DFT results

Crystal, Space group, System, Theory, Remark, Ionization potential (IP) [eV]
SiGe₂N₄, P2₁/m, "(010) slab, slab thickness = 6.0 Å", r2SCAN, -, 6.40
cubic aluminum phosphide, -, "(110) slab, slab thickness = 15.5 Å", LDA, -, 5.88
monoclinic HfO2, P21/c, "(010) surface, 10.3 Å film", PBE0@PBE, -, 5.24
PbSnSeTe, R3m, "(11-20) slab, slab thickness = 8.9 Å", HSE06@PBE, -, 4.88
Zn₂STe, P3m1, "(11-20) slab, slab thickness = 4.0 Å", PBEsol, -, 5.89
zinc-blende SiGe, -, "(110) slab, hydrogen-terminated film, 4.0 Å thick", HSE06, -, 5.47
corundum-type indium(III) sulfide, -, "(10-11) slab, slab thickness = 11.0 Å", PBE, -, 6.32
Pb6SSe2Te3, C2/m, "(010) surface, 13.2 Å film", PBE, -, 4.65
NbVO₅, Cm, "(010) slab, slab thickness = 3.7 Å", PBEsol, -, 6.85
Bi₂Sb₂S₃Te₃, -, 2D form, LDA, doubtful, 6.16
In₂SeS, P3m1, "2D form, 2-layer slab", optB88-vdW, -, 5.81
LiMnS₂, R-3m, "(11-20) slab, slab thickness = 7.0 Å", PBE, not the ground state, 4.74